{"formula": "ordered Ni2Ge0.5Si0.5", "sg": "P4/mmm, no. 123", "xc": "r²SCAN", "ρ_calc [g/cm3]": 7.331, "average nearest-neighbor distance [Å]": 2.290, "cell length a [Å]": 3.656, "c lattice constant [Å]": 5.687, "average Ni-site bond length (4 nearest neighbors) [Å]": 2.316}